r²SCAN gives B20 ruthenium monosilicide a K0 of 222 GPa.
r2SCAN+rVV10 gives Ba2 Cu1 P1 (P6_3/mmc, no. 194) a shear modulus of 6 GPa and a modulus of elasticity of 16 GPa.